Simulation summary

transition-state theory on r²SCAN+rVV10 run on SiOCH, modeled as methylated amorphous SiO2 with 2.8 Si-CH3 and 1.4 OH per nm², tetrakis(ethylmethylamido)hafnium adsorbed, 1.45 nm² cell (remark: not checked against measurements; one patch of a glass that a learned potential made; the slab may have a lower form) finished: Arrhenius activation energy for molecular desorption (250 °C) = 1.00 eV, log10 of the pre-exponential factor for molecular desorption in s⁻¹ at 250 °C = 20.4, log10 k_des (k_des in s⁻¹) for desorption of the intact molecule at 150 °C = 8.4, log10 k_des (k_des in s⁻¹) for desorption of the intact molecule at 250 °C = 10.7, log10 k_des (k_des in s⁻¹) for desorption of the intact molecule at 350 °C = 12.3